Calculated properties

At the r²SCAN+SOC level, InGa3PSb3 [P1] shows a mean density of states in a window of roughly ±0.2 eV centred on E_F of 0.023 states/eV per atom. At the BEEF-vdW level, the (001) surface of Mg8AuAl2 [Immm] (14.3 Å film) shows an electron work function of 4.10 eV. At the LDA level, the Ni3CuSn3(010) surface [Cm] (4.0 Å slab) shows an electron work function of 4.78 eV. According to PBEsol, the PdNi2Au3Sn6(10-10) surface [P-3m1] (7.1 Å slab) has an electron work function of 4.26 eV. According to r²SCAN, a neutral missing Mg atom (v_Mg) in Ba2Mg3Al [R-3m] (24-atom host supercell) has a mean density of states in a window of roughly ±0.4 eV centred on E_F of 0.768 states/eV per atom. At the vdW-DF-C09 level, the YTi2Co3(110) surface [P4/mmm] (10.5 Å slab) shows an electron work function of 3.17 eV. According to GFN1-xTB (tight binding), ordered Sn0.5Ge2.5C [Cm] has a mean density of states in a window of roughly ±0.4 eV centred on E_F of 0.061 states/eV per atom. At the r²SCAN level, the MnHfF6(10-10) surface [R-3] (6.7 Å slab) shows a magnetic moment per atom of 0.62 μB/atom. At the PBEsol level, Rh substituting for Ti in TiO2-II [Pbcn] (1 in 8) shows a total magnetic moment per cell of 1 μ_B and a largest atomic spin magnetic moment of 0.473 μ_B. According to MACE-MPA-0 (machine-learned potential), the HfAgZn(10-10) surface [P-62m] (20.1 Å slab) has a surface energy σ of 1.40 J/m^2. According to HSE06, strontium hydride fluoride [P4/nmm] has a volume per atom of 16.6 A^3/atom. At the HSE06 level, the PbSnSe2(11-20) surface [R-3m] (6.4 Å slab) shows an electron work function of 4.10 eV.